DFT (r2SCAN) gives CuGeO3 (Pbam) a hole mass (along b) of 5.6 m_e and a hole mass (along a) of 11 m_e.
DFT (r2SCAN) gives K2Al2O7H6 (Aea2) an electron effective mass of 0.49 m_e.
r2SCAN shifted to the HSE06 gap gives kesterite ZnCu2GeS4 (I-4) a calculated onset above band gap of 0.08 eV, an onset of direct absorption at 10 per μm of 2.64 eV, a direct absorption at 589 nm of 2.9 per μm and an efficiency of an ideal solar cell 0.5 μm thick by direct absorption of 22.4 %.
DFT (r2SCAN) predicts that Y2CuZn2 (Immm) has a volume of 20.4 Å³/atom.
DFT (r2SCAN) gives AlY3 (Immm) a plasma frequency of 3.05 eV, a rms Fermi velocity of 3.46 ×10⁵ m/s, a resistivity times mean free path of 19.3 ×10⁻¹⁶ Ω m², a lowest plasma frequency of 2.56 eV, a highest plasma frequency of 3.48 eV and a resistivity times mean free path along best axis of 15.7 ×10⁻¹⁶ Ω m².
DFT (r2SCAN) gives Rh5Ca2Si4 (Fmmm) a mean Bader charge (Ca) of 1.45 e, a mean Bader charge (Rh) of -1.11 e and a mean Bader charge (Si) of 0.66 e.
r2SCAN+rVV10 shifted to the HSE06 gap gives ZrGeSe3S (Cmc21) a refractive index at 589 nm (along a) of 3.77, a refractive index at 589 nm (along b) of 3.04 and a refractive index at 589 nm (along c) of 3.49.
DFT (r2SCAN) gives ZnPd8Si2 (C2/m) a mean Bader basin volume (Pd) of 16.2 Å³, a mean Bader basin volume (Zn) of 11.9 Å³ and a mean Bader basin volume (Si) of 9.5 Å³.
DFT (r2SCAN) predicts that CdCu2SiSe4 (I-42m) has a mean Bader charge (Cu) of 0.42 e, a mean Bader charge (Cd) of 0.82 e, a mean Bader charge (Si) of 2.09 e and a mean Bader charge (Se) of -0.94 e.
DFT (r2SCAN) predicts that CuYSe2 (P1) has a distance to the next valence band of 0.17 eV.
DFT (r2SCAN) gives cuprite-type Ag2O a r2SCAN gap without the coupling of 0.24 eV. Measurements on it find a band gap of 1.2 eV.
DFT (r2SCAN) predicts that SrNbP2O8 (C2/m) has a quadrupole coupling size (Nb) of 73.5 MHz, a highest NQR line (Nb) of 12.0 MHz, a field gradient Vzz (P) of -3.34 ×10²¹ V/m² and a field gradient's asymmetry (P) of 0.60.
r2SCAN+rVV10 predicts that AlSr3As3 (Cmce) has a shear modulus of 26.7 GPa, a Young's modulus of 67.5 GPa, a Poisson ratio of 0.27, a density of 4.29 g/cm³, a hydrostatic bulk modulus of 48.0 GPa and a universal anisotropy index of 0.12. In experiments on AlSr3As3 (orthorhombic), the density is 4.29 g/cm³ (200 K, from X-ray cell).
DFT (r2SCAN) predicts that CuAu3Ga (P-1) has a resistivity times mean free path along worst axis of 14.7 ×10⁻¹⁶ Ω m².
r2SCAN shifted to the HSE06 gap predicts that PaEuBa2O6 (P21/c) has an onset of direct absorption at 1 per μm of 3.49 eV, a calculated onset above band gap of 0.04 eV, an onset of direct absorption at 10 per μm of 3.57 eV, a direct absorption at 589 nm of 0.00 per μm and an efficiency of an ideal solar cell 0.5 μm thick by direct absorption of 1.1 %.
r2SCAN shifted to the HSE06 gap+SOC predicts that Sn5TeSe4 (I4) has a refractive index at long wavelengths of 6.02, an electronic permittivity of 36.3, a refractive index at 589 nm of 4.89, a birefringence at long wavelengths of 0.777, a birefringence at 589 nm of 0.908 and an onset of direct absorption at 1 per μm of 0.40 eV.
r2SCAN+rVV10 predicts that C10H8BrN (P21/c) has a field gradient Vzz (N) of -7.97 ×10²¹ V/m², a field gradient's asymmetry (N) of 0.36, a quadrupole coupling size (N) of 3.94 MHz, a highest NQR line (N) of 3.31 MHz, a field gradient Vzz (Br) of 72.8 ×10²¹ V/m² and a field gradient's asymmetry (Br) of 0.12.
r2SCAN+rVV10 gives the 151Eu Mössbauer spectrum of Eu4Bi2O (I4/mmm) a mean isomer shift against EuF3 of -9.9 mm/s.
r2SCAN+SOC gives K2P (R-3m) a valence spin splitting of 0.00 meV, a valence spin splitting coefficient α of 0.00 eV Å, a conduction spin splitting of 0.00 meV and a conduction spin splitting coefficient α of 0.00 eV Å.
r2SCAN+SOC gives InScRb2O4 (P-3m1) a valence spin splitting of 0.00 meV, a valence spin splitting coefficient α of 0.00 eV Å, a conduction spin splitting of 0.00 meV and a conduction spin splitting coefficient α of 0.00 eV Å.
DFT (r2SCAN) predicts that Y3PN5 (I4/mcm) has a field gradient Vzz (P) of -1.40 ×10²¹ V/m² and a field gradient's asymmetry (P) of 0.00.
DFT (r2SCAN) gives CuMnY2C (P4/mmm) a shear modulus of 60.4 GPa, a Young's modulus of 149 GPa, a Poisson ratio of 0.23, a density of 5.48 g/cm³, a hydrostatic bulk modulus of 92.2 GPa and a universal anisotropy index of 0.63.
DFT (r2SCAN) predicts that Y3Ag2Si4 (C2/m) (remark: metallic, and in good metals electrons carry most of the heat) has a bulk over shear modulus of 1.67, a longitudinal sound speed of 5.62 km/s, a transverse sound speed of 3.24 km/s, a mean sound speed of 3.60 km/s, a Debye temperature of 393 K and a minimum lattice thermal conductivity of 0.91 W/(m K).
hybrid DFT (HSE06) predicts that InSnS3 (P-31m) has a calculated band gap of 1.00 eV.
hybrid DFT (HSE06) predicts that antiperovskite Na3OI has a calculated band gap of 3.48 eV.
DFT (r2SCAN) predicts that AlY2LaN (P4/mmm) has a permittivity at 633 nm (ε1) of -2.1 and a permittivity at 633 nm (ε2) of 18.
DFT (r2SCAN) gives SnCo5Sc2B2 (P4/mbm) a magnetic moment of 0.06 μB/atom.
r2SCAN+rVV10 gives Sb4Te3Se3 (Cm) a shear modulus of 20.1 GPa, a Young's modulus of 49.8 GPa, a Poisson ratio of 0.24, a density of 6.11 g/cm³, a hydrostatic bulk modulus of 28.6 GPa and a universal anisotropy index of 1.7.
DFT (r2SCAN) gives M-Ta3LiO8 an elastic constant (C11) of 202 GPa, an elastic constant (C12) of 81.7 GPa, an elastic constant (C13) of 83.1 GPa, an elastic constant (C22) of 195 GPa, an elastic constant (C23) of 65.6 GPa and an elastic constant (C33) of 228 GPa.
DFT (r2SCAN) predicts that AlZnLaGe2 (P3m1) has a mean Bader charge (La) of 1.52 e, a mean Bader charge (Zn) of 0.22 e, a mean Bader charge (Al) of 1.70 e and a mean Bader charge (Ge) of -1.72 e.
DFT (r2SCAN) gives V6Cr5Fe (Immm) a states at the Fermi level per eV per atom of its element (V 3d) of 0.77, a states at the Fermi level per eV per atom of its element (Cr 3d) of 0.50 and a states at the Fermi level per eV per atom of its element (Fe 3d) of 0.34.
DFT (r2SCAN) gives In2ZnMg3 (Ibam) a colour CIELAB (L*) of 91, a colour CIELAB (a*) of -1, a colour CIELAB (b*) of -2 and a colour CIELAB (C*) of 2.